First-principles data

Compound; Symmetry; Case; Method; Remark; Result
ordered Zr₀.₅Ti₀.₅Si; No. 38; -; r2SCAN; -; atomic volume 16 Å³ per atom
Zr₄B₂SbS; No. 187; -; r2SCAN; -; "D_calc 6.301 g cm⁻³; ⟨dNN⟩ 2.525 Å; lattice parameter along the a axis 3.527 Å; c 13.22 Å; mean distance between the boron site and the 6 closest atoms 2.412 Å"
CaCuAl; No. 129; -; PBEsol; -; bulk elastic modulus 52 GPa
Y₃ScO; No. 221; -; PBEsol; -; "density of electronic states g(E) within roughly 0.2 eV on either side of the Fermi level 1.157 states/eV per atom; Hill shear modulus 30.68 GPa; VRH Young's modulus 80.58 GPa; elastic modulus C11 90.32 GPa; elastic modulus C12 62.80 GPa; elastic modulus C44 52.03 GPa"
BaRh2Sn; R-3m; +0.75% uniaxial strain along [0001]; HSE06; without LO-TO splitting; top zone-centre optical mode 207 cm^-1
PtAuAg₂; No. 187; -; LDA; -; atomic volume 16 Å³ per atom
V2Ag3Zn; P4/mmm; -; PET-OMAD-S (machine-learned potential); not the ground state; bulk elastic modulus 142 GPa
LuGa₂N₃; No. 44; -; r2SCAN; without LO-TO splitting; top zone-centre optical mode 648 cm^-1
Mo3W5; I-4m2; -; rev-vdW-DF2; -; calculated band gap 0.0 eV
Zn₃Al₅; No. 166; -; MACE-MPA-0 (machine-learned potential); without LO-TO splitting; top zone-centre optical mode 285 cm^-1
Nb10AgAu; C2/m; -; HSE06; -; E_f 0.1 eV/atom
ordered Hf₀.₅Zr₀.₅O₂; No. 119; -0.75% (001) biaxial strain; r2SCAN; -; εzz (z normal to the (001) plane) 0.956 %
Ag₂AlBTe₃Se; No. 1; -; PET-OMAD-S (machine-learned potential); -; bulk elastic modulus 56 GPa
Ta₂RhSi₂; No. 127; -; OFR2; -; density of electronic states g(E) within roughly 0.2 eV on either side of the Fermi level 0.582 states/eV per atom
MnCo₄Cd₂In; No. 47; -; PBEsol; without LO-TO splitting; top zone-centre optical mode 268 cm^-1
Os₂B₃; No. 194; -; SCAN; -; atomic volume 9 Å³ per atom
InGa2Al3As4BiSb; Cm; -; SOGGA; -; E_f -0.1 eV/atom
InGaNBi; No. 156; -; PET-OMAD-S (machine-learned potential); -; "elastic modulus C11 96.96 GPa; elastic modulus C12 55.12 GPa; elastic modulus C13 25.29 GPa; elastic modulus C33 91.80 GPa; elastic modulus C44 0.08 GPa"
La₆BiS₁₂; No. 148; -; PBEsol; doubtful; density of electronic states g(E) within roughly 0.4 eV on either side of the Fermi level 0.265 states/eV per atom
Ga₂S₂Te; No. 9; +3% strain applied along the [100] axis; r2SCAN; -; min. optical phonon freq. at Γ (imag. as negative) 54.51 cm^-1
Sc₂WB₆; No. 191; -; LDA; -; E_f -0.9 eV/atom
Cd3Hg3SeTe5; Pmm2; -; PBEsol; -; "Hill shear modulus 13.69 GPa; VRH Young's modulus 37.13 GPa; Poisson's ratio (Voigt–Reuss–Hill average) 0.356; polycrystalline longitudinal sound velocity 2.984 km s⁻¹; polycrystalline shear wave velocity 1.411 km s⁻¹; θD from elastic constants 146.9 K"
ordered Mg₀.₅Hg₀.₅PbAs₁.₅P₀.₅; No. 1; -; PBEsol; without LO-TO splitting; top zone-centre optical mode 334 cm^-1
CdZn₂Se₃; No. 44; -; PBEsol; -; atomic volume 24 Å³ per atom